First-principles data

formula, symmetry, method, remark, mean atomic volume [Å³/atom]
cubic PbCrO3, No. 221, LDA, not the ground state, 11.0